BaMgTe₂ (space group No. 123); vdW-DF-C09; E_f -1.19 eV per atom
Ga4AlN2Sb3 (space group R3m); DFT (LDA); E_f -0.02 eV per atom
WZnAl₂ (space group No. 139); vdW-DF-cx; E_f -0.11 eV per atom
MgSn₃N₄ (space group No. 139); RPA@r2SCAN; E_f 0.17 eV per atom
CoPd2Cu4 (space group R3m); MACE-MPA-0 (machine-learned potential); E_f 0.03 eV per atom
GaVO4 (space group Pnc2); mBEEF; E_f -2.26 eV per atom
Ag₅Al₂ (space group No. 139); DFT-HSE06; E_f -0.05 eV per atom
RbTlSc₂Se₄ (space group No. 187); DFT-PBEsol; E_f -1.43 eV per atom
In₅AlSb₃As₃ (space group No. 156); DFT-PBEsol; E_f -0.12 eV per atom
CoWSb₂ (space group No. 194); DFT-HSE06; E_f 0.35 eV per atom
Ta₂Co₂AlBi (space group No. 122); DFT-HSE06; E_f -0.06 eV per atom
CoRhAs₂ (space group No. 26); DFT-r2SCAN; E_f -0.35 eV per atom
Ti₃NbCN₃ (space group No. 38); DFT (LDA) (remark: doubtful: it includes the strain energy of another functional's geometry); E_f -1.68 eV per atom
RuFeP₄ (space group No. 10); DFT-HSE06; E_f -0.53 eV per atom
Ca₃Cu₃As₂Sb (space group No. 189); DFT-HSE06 (remark: doubtful: it includes the strain energy of another functional's geometry); E_f -0.84 eV per atom
Co₄Ag₃In₃Sn₂ (space group No. 160); DFT-r2SCAN (remark: not the ground state; doubtful: the cell isn't fully relaxed); E_f 0.30 eV per atom
Ti₆Co₄Si₃Ge₃ (space group No. 38); DFT-r2SCAN; E_f -0.63 eV per atom
PtNi3Ge2 (space group P-6m2); DFT-PBEsol; E_f -0.27 eV per atom
MnAu₅ (space group No. 59); DFT-PBEsol; E_f -0.02 eV per atom
Ni5B2 (space group Cmmm); mBEEF (remark: doubtful: it includes the strain energy of another functional's geometry); E_f -0.07 eV per atom
LaMgHfAs3 (space group P21/m); PET-MAD-S 1.6 (machine-learned potential); E_f -1.16 eV per atom
Rb₂InBiBr₆ (space group No. 225); DFT-PBEsol; E_f -1.26 eV per atom
Ti2SnPtS8 (space group P2/m); rev-vdW-DF2; E_f -0.90 eV per atom
CsNaPdSi₂ (space group No. 187); DFT-HSE06; E_f 0.01 eV per atom